Calculated properties

MACE-MPA-0 (machine-learned potential) gives Pt5 Rh1 [Cmmm] (under biaxial strain of -3% in the (010) plane) a lowest optical phonon frequency at Γ (imaginary shown as negative) of 85.68 cm^-1.